Computed values

According to DFT (r2SCAN), MgIrPdGa in Pmmm has an electron occupation of the 5d subshell per iridium atom of 8.3, a centre of gravity of the occupied Ir 5d states with respect to the Fermi energy of -2.97 eV, an electron occupation of the 4d subshell per palladium atom of 9.5, a centre of gravity of the occupied Pd 4d states with respect to the Fermi energy of -3.77 eV, an electron occupation of the 4s subshell per gallium atom of 1.1 and a centre of gravity of the occupied Ga 4s states with respect to the Fermi energy of -7.89 eV.